KAgF2 (space group P63/mmc); GGA-PBEsol; average ε∞ 2.771; polarization-averaged long-wavelength refractive index 1.665; extraordinary minus ordinary refractive index -0.039
LaInCN2O2 (space group P3m1), at the lattice parameters of LaYCN2O2; r²SCAN; mean nearest-neighbor separation 1.834 Å; average of the 4 shortest interatomic distances from the In site 2.276 Å
VZr2S3Se3 (space group P3m1); rVV10 (remark: without LO-TO splitting); highest phonon wavenumber at q = 0 (without LO–TO splitting) 323 cm⁻¹
K2CaTiS4 (space group P2/m); HSE (remark: without LO-TO splitting); highest phonon wavenumber at q = 0 (without LO–TO splitting) 320 cm⁻¹
Li2Ca2SbBi (space group P-6m2); SG4; Hill shear modulus 30.22 GPa; Young's modulus (Voigt–Reuss–Hill average) 71.20 GPa; elastic stiffness coefficient c11 88.47 GPa; elastic stiffness coefficient c12 18.11 GPa; elastic stiffness coefficient c13 20.86 GPa; elastic stiffness coefficient c33 47.39 GPa
Hg2Cd4SeTe5 (space group P3m1); GAM; elastic stiffness coefficient c44 10.57 GPa; Poisson's ratio from the Hill-averaged bulk and shear moduli 0.318; longitudinal wave speed cL in a polycrystal 2.800 km/s; transverse elastic wave velocity in the polycrystal 1.445 km/s; elastic-constant Debye temperature TD 143.7 K
Pt2PdGa (space group P4/mmm); PET-OMat-S (machine-learned potential); mean atomic volume 15.2 Å^3/atom
ScPtP (space group F-43m); MACE-MPA-0 (machine-learned potential); bulk modulus B0 147 GPa
Pb3CGe2 (space group I-4m2); r²SCAN+rVV10+SOC; mean atomic volume 26.6 Å^3/atom
rutile ruthenium(IV) oxide, uniaxially strained by +1% along [100]; GGA-PBEsol; λ 0.932; mean free path of electrons at room temperature 4.339 nm
Ba4H4IBr3 (space group I4mm); SCAN+rVV10; E_f -1.71 eV per atom
Ba3PCl3 (space group Pm-3m); PET-OMAD-S (machine-learned potential); E_f -2.03 eV per atom